First-principles data

When stibioclaudetite (SbAsO3) is calculated with r²SCAN+rVV10, the density is 5.00 g/cm³, the energy above competing phases is 36 meV/atom and the cohesive energy is 4.23 eV/atom.
We ran r²SCAN+D4 on Y2CI2 (R-3m) and found that its holes' least distance to the next band, among the states near their edge is 0.00 eV, its hole mass in the lightest direction is 0.55 mₑ, its hole mass in the heaviest direction is 5.42 mₑ, its holes' distance to the next band at their edge is 0.00 eV and its mean electron mass within the layers is 0.38 mₑ.
When LiNbO3-type zinc metatitanate (temperature: 300) is calculated with Boltzmann equation in r²SCAN, the mean lattice thermal conductivity in r2SCAN at 300 K is 5.3 W/(m K).
When NaCl-type neodymium monophosphide is calculated with DFT (PBEsol), the rise of pressure for each kelvin at fixed volume and 300 K by PBEsol is 2.23 MPa/K.